Calculated properties

* AgCuAl2Se4 (space group Amm2): DFT (r2SCAN) formation energy per atom -0.7 eV atom⁻¹
* Bi2O6Zn (space group P-31m): DFT (r2SCAN) formation energy per atom -0.9 eV atom⁻¹